Computed values

Q: What does LDA give for a neutral tin vacancy defect (Vac(Sn)) in GeO8SiSn2 (space group Immm, No. 71) (simulation box of 24 atoms)?
A: The calculated highest occupied to lowest unoccupied eigenvalue gap is 0.000 eV.

Q: What does WC give for the (001) Mo surface (film 9.4 angstroms in thickness)?
A: The DOS within ~0.2 eV of E_F is 1.016 states/eV per atom.